DFT results

At the r²SCAN+rVV10 level, FeFrSe2 (C2/c, #15) shows a formation enthalpy of -0.9 eV atom⁻¹.
According to DFT-r2SCAN, Y6Ag2N (P21/c) has a formation enthalpy of -0.6 eV atom⁻¹.
According to DFT-r2SCAN, Zn2Ag9Sc3 (Immm, #71) has a formation enthalpy of -0.1 eV atom⁻¹.
At the DFT-r2SCAN level, PdP4 (P21/c, #14) shows a formation enthalpy of -0.2 eV atom⁻¹.